Task: estimate the transition-state theory with Eckart tunneling on PBE0-D3(BJ)//ωB97X-D3(BJ) result for the gas-phase formation of Re(OOH)F5 and HF from ReF6 and H2O2 by protonolysis (remark: the same calculation in ωB97M-V missed its lab check on rates; strong spin-orbit coupling is left out).
Answer: log10 rate constant (cm3 molecule-1 s-1, 100 °C, high-P limit) -22.3, log10 rate constant (cm3 molecule-1 s-1, 200 °C, high-P limit) -20.6, log10 rate constant (cm3 molecule-1 s-1, 300 °C, high-P limit) -19.4 and log10 rate constant (cm3 molecule-1 s-1, 400 °C, high-P limit) -18.6

Q: What does transition-state theory with Eckart tunneling on CCSD(T)//ωB97X-D3(BJ) give for MoO2F2(g) + (CH3)2NNH2(g) → MoO2(CH3N(CH3)NH)F(g) + HF(g) (remark: the same calculation in ωB97M-V missed its lab check on rates; its basis overbinds saddles with such heavy atoms, so the barrier is probably too low)?
A: The log10 rate constant (cm3 molecule-1 s-1, 100 °C, high-P limit) is -14.2, the log10 rate constant (cm3 molecule-1 s-1, 200 °C, high-P limit) is -14.5, the log10 rate constant (cm3 molecule-1 s-1, 300 °C, high-P limit) is -14.6 and the log10 rate constant (cm3 molecule-1 s-1, 400 °C, high-P limit) is -14.7.

Task: estimate the transition-state theory with Eckart tunneling on PBE0-D3(BJ)//ωB97X-D3(BJ) result for the gas-phase abstraction MoH2(EtCp)2 + CH3 → MoH2(cyclo[C(CH2CH2)CHCHCHCH])(EtCp) + CH4 (remark: not checked against measurements).
Answer: log10 rate constant (cm3 molecule-1 s-1, 100 °C, high-P limit) -18.6, log10 rate constant (cm3 molecule-1 s-1, 200 °C, high-P limit) -17.7, log10 rate constant (cm3 molecule-1 s-1, 300 °C, high-P limit) -17.0 and log10 rate constant (cm3 molecule-1 s-1, 400 °C, high-P limit) -16.4

Task: estimate the transition-state theory with Eckart tunneling on CCSD(T)//ωB97X-D3(BJ) result for the gas-phase formation of Hf(OH)4 and HF from Hf(OH)3F and H2O by protonolysis (remark: the same calculation in ωB97M-V missed its lab check on rates; its basis overbinds saddles with such heavy atoms, so the barrier is probably too low).
Answer: log10 rate constant (cm3 molecule-1 s-1, 100 °C, high-P limit) -16.3, log10 rate constant (cm3 molecule-1 s-1, 200 °C, high-P limit) -15.1, log10 rate constant (cm3 molecule-1 s-1, 300 °C, high-P limit) -14.6 and log10 rate constant (cm3 molecule-1 s-1, 400 °C, high-P limit) -14.3